Simulation summary

HSE run on α-quartz SiO2 (P3221), (B_{Si}–N_{O}) defect complex, charge +1, spin 1/2, about C1 symmetry, nucleus: B with 2 O at 1.32 to 1.33 Å and 1 N at 1.54 Å, part of the defect, 1.54 Å from the atom with the most spin finished: quadrupole coupling eQVzz/h of ¹¹B = 3.50 MHz, field-gradient asymmetry η = 0.44, net spin on the atom (in its Voronoi cell) = -0.005 electrons, net s spin on the atom (in its PAW sphere) = -0.004 electrons, net p spin on the atom (in its PAW sphere) = -0.010 electrons
HSE run on c-BN, point defect V_{B}, charge -1, spin 1, about Cs symmetry, nucleus: B with 4 N at 1.52 to 1.59 Å, 1.52 Å from the atom with the most spin, mean of 4 alike finished: quadrupole coupling eQVzz/h of ¹¹B = 0.44 MHz, field-gradient asymmetry η = 0.77, net spin on the atom (in its Voronoi cell) = -0.005 electrons, net s spin on the atom (in its PAW sphere) = -0.004 electrons, net p spin on the atom (in its PAW sphere) = -0.011 electrons
r²SCAN on HSE06 geometries run on 4H-SiC (P63mc), B on C's site next to interstitial F, 4H polytype, charge +1, spin 1/2, on the quasi-cubic site of C, about Cs symmetry, nucleus: B with 1 F at 1.43 Å and 3 Si at 1.92 to 2.08 Å, part of the defect and with the most spin finished: quadrupole coupling eQVzz/h of ¹¹B = -3.54 MHz, net spin on the atom (in its Voronoi cell) = 0.358 electrons